First-principles data

Compound & Space group & Theory & Bulk modulus B [GPa] \\
\hline
KLiSe & P4/nmm & PBEsol & 26 \\